Simulation summary

r²SCAN+U run on Fe11Cr(CO3)12 (space group P-1) finished: largest atomic moment = 3.50 μB, magnetisation = 0.00 T, lead of parallel spins over the best other order = -8 meV per magnetic atom
DFT (PBEsol) run on RuRh2 (space group P-3m1) finished: bulk modulus = 310 GPa
r2SCAN meta-GGA run on La5Ti2O12 (space group C2/m) finished: density = 5.66 g/cm³, energy above competing phases = 72 meV/atom, cohesive energy = 6.84 eV/atom, states at Fermi level = 0.42 per eV per atom
r2SCAN meta-GGA run on K2Mo3O10 (space group Pnma), neutral O vacancy, O-rich finished: formation energy = 3.6 eV
r2SCAN meta-GGA run on Mg3In2AlP3Se2S (space group Pmn21) finished: magnetic moment = 0.0 μB per atom
r2SCAN meta-GGA run on Nb4Mo10P7S14 (space group P321) finished: volume = 18 Å³ per atom
r²SCAN+rVV10 run on (012)-oriented Tb5Ag2Sb surface (space group Pna21) finished: surface energy = 1.3 J/m²
r2SCAN meta-GGA run on (20-1)-oriented Sr2Sc2O5 surface (space group C2/m) (remark: perhaps lowered by a distortion) finished: surface energy = 0.9 J/m²
r2SCAN meta-GGA run on Zr4Ti3Ge2C6 (space group P63/mmc) finished: formation energy = -0.8 eV per atom
r²SCAN+rVV10, without spin-orbit coupling, averaged at 300 K, over all directions run on Na2GeSe3 (space group P21/c) finished: mean hole mass = 0.80 mₑ
r2SCAN meta-GGA run on LiCuSi2B12 (space group R3m) finished: shear modulus = 154 GPa, Young's modulus = 361 GPa
r2SCAN meta-GGA run on Zn4B6O12Se (space group I-43m) finished: formation energy = -2.2 eV per atom
r2SCAN meta-GGA run on SrLaCuTiO6 (space group P2/c) finished: largest atomic moment = 0.68 μB, magnetisation = 0.00 T, size of the spin polarisation at Fermi level = 0.00 %, lead of parallel spins over the best other order = -50 meV per magnetic atom
r2SCAN meta-GGA run on LiMgMnIn14As16 (space group C2) finished: volume = 27 Å³ per atom
r²SCAN+rVV10 run on Cu3SbTe4 (space group I-42m) finished: density = 6.23 g/cm³, cohesive energy = 3.21 eV/atom, states at Fermi level = 0.253 per eV per atom
r²SCAN+rVV10 run on KSnCl3 (space group Pnma) finished: shear modulus = 8 GPa, Young's modulus = 21 GPa
r2SCAN meta-GGA run on CsThAu2Sb2 (space group P63/mmc) finished: volume = 32 Å³ per atom
r2SCAN meta-GGA run on LiPt3 (space group I4/mmm) finished: volume = 14 Å³ per atom
r2SCAN meta-GGA run on (001)-oriented CaTi3SiN2 surface (space group P4/nmm) finished: work function = 2.5 eV
HSE06 hybrid DFT run on AgAlSi3O8 (space group P-1) finished: volume = 13 Å³ per atom
r²SCAN+U run on La15AgCu16O48 (space group I4/mmm) finished: volume = 11 Å³ per atom
r²SCAN+U with 3 eV on V run on VO (space group Cmcm), (110) surface, on: cation, u: V 3 finished: adsorption energy of CO on a metal or metalloid ion = -1.15 eV
HSE06 hybrid DFT run on Ge(CN2)2 (space group P-4n2) finished: calculated least direct gap = 5.59 eV, calculated band gap with spin-orbit coupling = 5.26 eV
r2SCAN meta-GGA run on Sr3Sc2N4 (space group C2/c) finished: magnetic moment = 0.0 μB per atom